DFT results

Calculations on F5 O7 V6 (C2) with r2SCAN+U yield a states at the Fermi level per eV per atom of its element (V 3d) of 0.46, a states at the Fermi level per eV per atom of its element (O 2p) of 0.12 and a states at the Fermi level per eV per atom of its element (F 2p) of 0.014.